First-principles data

MgCdZn₂O₄ in Cmmm, #65, substitutional Cl impurity at the O site (ClO) (next to 2 Cd, 2 Mg and 2 Zn), 1 in every 16 substituted by DFT (PBEsol) => substitutional energy 3.30 eV
Sn₂Ge₇Si₃ in Cm, #8, substitutional Bi impurity at the Sn site (BiSn) (next to 3 Ge and 1 Si), 1 in every 6 substituted by MS-PBEl (remark: doubtful: it includes the strain energy of another functional's geometry) => substitutional energy 0.92 eV
skippenite (Bi₂Se₂Te), substitutional As impurity at the Bi site (AsBi), 1 in every 14 substituted by BEEF-vdW (remark: doubtful: it includes the strain energy of another functional's geometry) => substitutional energy 0.79 eV
Sr₃Ni₄Sb₄ in I4̄2m, #121, substitutional La impurity at the Sr site (LaSr), 1 in every 9 substituted by optB88-vdW (remark: doubtful: it includes the strain energy of another functional's geometry) => substitutional energy 0.08 eV
Se2Cl in C2/m, P substituting for Se (3-fold site), 1 in 24 by PET-MAD-S 1.6+D3(BJ) (machine-learned potential) => substitutional energy -0.07 eV
MgAl2Se4 in P-42m, S substituting for Se, 1 in 16 by DFT (PBEsol) => substitutional energy -0.40 eV
Cu3Au-type VPt₃, substitutional Rh impurity at the Pt site (Rh_Pt), 1 in every 24 substituted by DFT (PBEsol) => substitutional energy -0.01 eV
Pd₂Si in P31m, #157, substitutional Mg impurity at the Pd site (MgPd) (4-fold site), 1 in every 18 substituted by r2SCAN+SOC (remark: doubtful: it includes the strain energy of another functional's geometry) => substitutional energy 1.06 eV